reaction Ru(PhEt)(chd)* + O* → Ru(chd)* + cyclo[C(CH2CH3)CH(O)CHCHCHCH]* on Ru(10-15) precovered with 5.9 O per nm², 1.69 nm² cell, PhEt: ethylbenzene, chd: 1,3-cyclohexadiene
functional: rev-vdW-DF2
remark: this method missed its lab check on clean surfaces' barriers; a bond is so stretched that an adsorbate may be little more than its pieces; the layer rearranges into a higher form than its reference, and a lower one may exist; the search may have missed a lower arrangement of the layer; the barrier may be too low, as DFT didn't follow the whole path; only an estimate, as no saddle converged
activation energy relative to the separately adsorbed reactants: 1.46 eV

reaction of adsorbed MoCl4 with adsorbed Al to give adsorbed MoCl3 and adsorbed AlCl on Mo(321) pre-covered with 5.4 Al atoms per nm², surface cell area 1.11 nm²
functional: RPBE//rev-vdW-DF2
remark: it may split as it lands; only an estimate, as no saddle converged
activation energy relative to the separately adsorbed reactants: 0.59 eV

reaction IrCp(CO)2* + O* → Ir(cyclo[CCHCHCHCH])(CO)2* + OH* on Ir(111) precovered with 5.0 O per nm², surface cell area 1.61 nm²
functional: optB88-vdW//rev-vdW-DF2
remark: the same calculation in rev-vdW-DF2 missed its lab check on clean surfaces' barriers; an adsorbate's ring lies on the surface, and has nearly left its metal
activation energy relative to the separately adsorbed reactants: 1.07 eV

reaction Rh(MeCp)(chd)* + O* → Rh(cyclo[CH2CHCHCHCHCH])(MeCp)* + OH* on Rh(211) precovered with 7.9 O per nm², 1.78 nm² cell, chd: 1,3-cyclohexadiene
functional: RPBE//rev-vdW-DF2
remark: the layer rearranges into a higher form than its reference, and a lower one may exist; an adsorbate's ring lies on the surface, and has nearly left its metal
activation energy relative to the separately adsorbed reactants: 1.18 eV

reaction ZrCp2Cl* + AlH3Cl* → ZrHCp2Cl* + AlH2Cl* on Al-terminated D023-ZrAl3(110)
functional: RPBE//rev-vdW-DF2
remark: the path may rise further; the barrier may be far too high, as the path may not begin at the reactant's lowest pose; only an estimate, as no saddle converged; further bonds break past the saddle
activation energy relative to the separately adsorbed reactants: 1.01 eV